Compound; Symmetry; Theory; States at the Fermi level [per eV per atom]
Y₅PS₅; #12; r²SCAN; 0.27
Ba₂GeSbSe₅; #36; r2SCAN+rVV10; 0.075
Ca₂MgGa₆; #164; r²SCAN; 0.32
Tm₄B₃C₄; #2; r²SCAN; 0.15
LaCu3Ga2; Cmmm; r²SCAN; 0.39
Sr2PtBi2; C2/m; r2SCAN+rVV10; 0.37
TiFePdGa; F-43m; r²SCAN; 0.43
VIr₄Ga₃; #139; r²SCAN; 0.21